DFT results

ordered ZrTe<sub>1.25</sub>S<sub>0.75</sub> (space group Cm) was studied in HSE06+D3(BJ) (remark: doubtful: it includes the strain energy of another functional's geometry), where its energy of mixing from ZrTe2 and ZrS2 in the P63mc structure equals 18.70 meV/atom.
Within r²SCAN, a (11-20) slab of Nb<sub>4</sub>AuSiC<sub>2</sub> (space group P-6m2) (film thickness 7.9 Å) is found to have a calculated band gap of 0.00 eV.
Within HSE06, Ta at the Pt position (11-fold site) in diplatinum silicide (space group P31m) (sublattice concentration 1/18) (remark: doubtful: it includes the strain energy of another functional's geometry) is found to have a substitution energy of 0.81 eV.
Within r2SCAN+D3(BJ), C at the N position (site 1 of 2) in CoN<sub>2</sub>O<sub>2</sub>I (space group Pnma) (sublattice concentration 1/16) is found to have a net spin moment of the cell of 1 μB and a largest spin moment on one atom of 1.269 μB.
Within r2SCAN+D3(BJ)-ATM+SOC, Sb at the Nb position (site 1 of 3) in ordered NbS<sub>0.5</sub>Se<sub>1.5</sub> (space group P-6m2) (sublattice concentration 1/12) is found to have a density of states within about 0.4 eV of the Fermi level of 0.644 states/eV per atom.
A (100) slab of Sc<sub>2</sub>NiCu<sub>6</sub> (space group C2/m) (film thickness 10.9 Å) was studied in HSE06, where its density of states within about 0.2 eV of the Fermi level equals 0.322 states/eV per atom.
Within mBJ, Si<sub>3</sub>CO<sub>8</sub> (space group C2) is found to have a mean electron effective mass of 0.79 m_e.
Bi<sub>2</sub>As<sub>2</sub>Se<sub>3</sub>O<sub>4</sub> (space group Amm2) was studied in SevenNet-l3i5 (machine-learned potential), where its formation energy equals -0.65 eV/atom.
Within HSE06, Sb at the P position (site 3 of 5) in ordered NbAs<sub>0.375</sub>P<sub>0.625</sub> (space group Pmm2) (x_Sb = 20%) is found to have a density of states within about 0.4 eV of the Fermi level of 0.202 states/eV per atom.
ZrW<sub>2</sub>Cr<sub>2</sub>MoN<sub>6</sub> (space group P312) was studied in MS-PBEl, where its density of states within about 0.4 eV of the Fermi level equals 0.537 states/eV per atom.
Sc4ZrN5 (space group Immm) was studied in HSE06, where its density of states within about 0.2 eV of the Fermi level equals 0.122 states/eV per atom.
A neutral Ni-on-Al antisite defect (site 4 of 7) in Rh<sub>3</sub>CoNi<sub>3</sub>Al<sub>7</sub> (space group P1) (28-atom supercell, elemental reference states) was studied in PBEsol, where its formation energy equals 1.46 eV.
A neutral vacant Ag site (site 1 of 5) in Ag<sub>12</sub>CuIn<sub>3</sub> (space group P4/mmm) (32-atom supercell, elemental reference states) was studied in PET-OMat-S (machine-learned potential), where its formation energy equals 0.60 eV.
Within PBEsol, the (001) surface of K5HBr4 (space group I4/mmm) (16.0 Å film) is found to have a surface energy of 0.12 J/m2.
Within r2SCAN+SOC, Mg substituting for Ti in TiTa5Al2C4 (space group P3m1) (1 in 4) is found to have a density of states within about 0.4 eV of the Fermi level of 0.275 states/eV per atom.
AlGa4InS5Se (space group Cm, monoclinic) was studied in PBE0-1/3 (remark: doubtful: it includes the strain energy of another functional's geometry), where its energy of mixing from In2Ga4SeS5 and Al2Ga4SeS5 in the Cm structure equals -1.566 meV/atom.